Within ωB97M-V//ωB97X-D3(BJ), gaseous Sn(allyl)Cl3 (name: (allyl)trichlorotin) (remark: not checked against measurements) is found to have a vertical ionization potential of 9.68 eV, an IE_ad (rearranged cation structure) of 9.03 eV, a vertical EA of 0.39 eV and an adiabatic electron affinity (anion is a weakly bound complex of fragments) of 2.03 eV.
The reaction SiH3CH3(g) → SiH2CH3* + H* (dissociative adsorption) at the two atoms of one dimer (bare Ge and bare Ge) on H-terminated Si(001)-(2×1) except at the reaction site (A = 2.36 nm² per surface cell) was studied in transition-state theory on RPBE//r2SCAN+rVV10 (remark: r2SCAN+rVV10 missed its lab check on barriers), where its log10 r (r in s⁻¹ per free site), from the gas phase at 1 Torr and 400 °C equals -3.7, its log10 r (r in s⁻¹ per free site), from the gas phase at 1 Torr and 600 °C equals -2.4, its log10 r (r in s⁻¹ per free site), from the gas phase at 1 Torr and 800 °C equals -1.5 and its log10 r (r in s⁻¹ per free site), from the gas phase at 1 Torr and 1000 °C equals -0.9.
Within scalar-relativistic LDA, an isolated neutral Rb–Pt atom pair (lowest electronic state obtained, classical binary collision, repulsive part of the potential only, energy in the centre-of-mass frame) (remark: not checked against measurements) is found to have an elastic momentum-transfer cross section Qm at 100 eV of 4.94 Å², an elastic momentum-transfer cross section Qm at 300 eV of 3.28 Å², an elastic momentum-transfer cross section Qm at 1000 eV of 1.90 Å² and an elastic momentum-transfer cross section Qm at 3000 eV of 1.05 Å².
Within detailed balance with unit sticking on r2SCAN+rVV10//rev-vdW-DF2, CH3I adsorbed on Al/Rh-terminated RhAl(110) (remark: the same calculation in rev-vdW-DF2 missed its lab check on binding energies) is found to have a log10(k_des/s⁻¹) at 200 °C of 4.7, a log10(k_des/s⁻¹) at 300 °C of 6.4 and a log10(k_des/s⁻¹) at 400 °C of 7.6.